Simulation summary

reaction Ru(Me-amd)* + O* → Ru(CH3NC(CH3)NCH2)* + OH* on Ru(10-15), Me-amd: N,N'-dimethylacetamidinate / rev-vdW-DF2 (remark: this method puts whole depositions too far uphill) / reaction energy (each species adsorbed separately): 0.11 eV
the reaction CH3I* → CH3* + I* on Mo(321) / optB88-vdW//rev-vdW-DF2 (remark: not checked against measurements) / reaction energy (each species adsorbed separately): -2.34 eV